DFT results

reaction Ti(CH3)2Cp2* → Ti(CH2)(CH3)Cp2* + H* on Si/Ti-terminated C54-TiSi2(131) (axes a < b < c) by harmonic transition-state theory on optB88-vdW//rev-vdW-DF2 (remark: the same calculation in rev-vdW-DF2 missed its lab check on barriers; an adsorbate's ring lies on the surface, and has nearly left its metal; the barrier may be too low, as DFT didn't follow the whole path) -> log₁₀(k_−1/s⁻¹), reverse step, per site with θ = 1 for each reacting adsorbate, T = 300 °C 7.1
reaction Hf(N(CH3)2)CpN* → Hf(N(CH3)2)(Cp)* + N* on Hf/N-terminated HfN(100) by RPBE//rev-vdW-DF2 -> energy barrier for the surface reaction from the adsorbed initial state 2.67 eV
α-MoTe₂, Pt-on-Mo substitution, optimal growth conditions for doping, Pt at -0.57 eV and Mo at -0.2 eV on a chemical-potential scale where the pure elements are 0 by r2SCAN+rVV10 with HSE06 band edges (remark: not checked against measurements) -> formation energy in the +2 charge state with the Fermi level at the valence band maximum 1.81 eV, formation energy in the +1 charge state with the Fermi level at the valence band maximum 1.88 eV, formation energy in the 0 charge state with the Fermi level at the valence band maximum 2.37 eV, formation energy in the -1 charge state with the Fermi level at the valence band maximum 3.17 eV, formation energy in the -2 charge state with the Fermi level at the valence band maximum 4.23 eV, E_form (EF at midgap) 2.37 eV
an extra Ag atom in amorphous SiOCN with 11% H, charge 0, mean over cells by r2SCAN+rVV10 on r2SCAN geometries (remark: not checked against measurements; the glass is a bond-switching model) -> ΔE‡ for 10 Å migration from the lowest-energy site 1.02 eV
adsorbate-free wurtzite-structure ZnO(101̄0), ordered monolayer of the amine C10H6F17N (R-NH2 → RNH2*, R = 1H,1H,2H,2H-perfluorodecyl), Γ = 2.98 molecules nm⁻², 1/cell by optB88-vdW on rev-vdW-DF2 geometries (remark: this kind of calculation missed its lab check; such changes were mostly too negative) -> work function shift relative to the uncoated surface, from the vacuum potential step in the absence of band bending -0.81 eV
substitutional S at the Si site 3.3 Å below the Ni/Si-terminated NiSi(010) surface, lattice parameters b < a < c by BEEF-vdW on rescaled rev-vdW-DF2 geometries (remark: the same calculation in rev-vdW-DF2 missed its lab check on pure metals) -> substitutional formation energy E_f (μ_S from gaseous H₂S minus H₂, μ_Si from bulk solid Si) 1.11 eV, impurity segregation energy, E(this site) − E(same site type 5.0 Å deep) 0.03 eV
amorphous SiO₂ surface with 4.1 OH groups per square nanometer, reaction (O)2SiH(NMe2)* + H2O → (O)2SiH(OH)* + HNMe2 (co-reactant's ligand exchange; following O-H* + SiH(NMe2)3 → O-SiH(NMe2)2* + HNMe2 and then O-H* + O-SiH(NMe2)2* → (O)2SiH(NMe2)* + HNMe2; the grafted Si is bonded to two O of the surface), A_cell = 1.45 nm² by transition-state theory on HSE06-D3(BJ)//r2SCAN+rVV10 (remark: r2SCAN+rVV10 missed its lab check on barriers; one patch of a glass that a learned potential made) -> base-10 log of the elementary-step rate constant, in s⁻¹, from the adsorbed initial state at 300 °C 6.0, base-10 log of the elementary-step rate constant, in s⁻¹, from the adsorbed initial state at 400 °C 6.8
NH₂NH(a) → NH₂(a) + NH(a) on the iridium (100) surface by r2SCAN+rVV10//rev-vdW-DF2 (remark: not checked against measurements) -> reaction energy at infinite separation of the adsorbed species -1.69 eV
F⁻ attack on a MoO₂(OH)-OMoO₂OH cluster representing MoO₃ with Mo–O bond rupture in aqueous medium, plus 6 explicit H2O, etchant conc. 1 M, route beginning with attachment of the incoming group to the metal by ωB97M-V/SMD//B3LYP-D4 (remark: this method missed its lab check; rough, as its top isn't a saddle; the metal has fewer neighbors than in many solids, so may react far more easily than its film; the metal may hold too few waters; ωB97M-V's barriers on metals are below measured ones; forms with a further bridge, which can be much lower, were left out) -> gas-phase electronic energy term in the Gibbs free energy barrier ΔG‡ at 25 °C 78.9 kJ mol⁻¹, implicit solvation contribution to the free energy barrier at 25 °C -22.5 kJ mol⁻¹, zero-point energy contribution to the Gibbs free energy of activation at 25 °C -11.3 kJ mol⁻¹, thermal enthalpy part of the Gibbs energy barrier at 25 °C -1.0 kJ mol⁻¹, −TΔS contribution to ΔG‡ at 25 °C -1.1 kJ mol⁻¹
ClF₃/m-HfO₂(001) (clean surface), coverage 0.95 per nm², reacted: split into FCl (on O) and 2 × F (on Hf), 2 Cl-F bonds opened by r2SCAN+rVV10 (remark: the surface is metastable, as it has a lower form) -> shortest interfacial F-Hf bond, adsorbate F to substrate Hf 2.05 Å, shortest interfacial Cl-O bond, adsorbate Cl to substrate O 1.55 Å
antipolar orthorhombic (Pbca) HfO2 with Sr on 6.25% of the cation sites and compensating vacancies on 3.12% of the O sites, clamped to the polar phase's (111) plane at +2% biaxial strain, in its own lowest orientation, one quasi-random Hf30Sr2O62 cell by LDA (remark: not checked against measurements) -> shortest pseudocubic lattice parameter 5.020 Å, intermediate pseudocubic lattice constant 5.092 Å, longest edge of the pseudocubic cell 5.231 Å
Al diffusion along the Σ5 (310)[001] symmetric tilt grain boundary in fcc Rh by RPBE (remark: the same calculation in r2SCAN missed its lab check) -> excess energy of Al on a substitutional site over the most favorable Al configuration there 0.00 eV, energy of the Al_Rh–V_Rh pair relative to the most stable Al state there 1.20 eV, Al interstitial(cy) energy relative to the Al ground-state configuration there 0.53 eV